1. Ge5Si (No. 44), biaxial ε∥ = -0.75%, (001) plane: Tersoff (force field) (remark: without LO-TO splitting) highest zone-center phonon frequency 430 cm⁻¹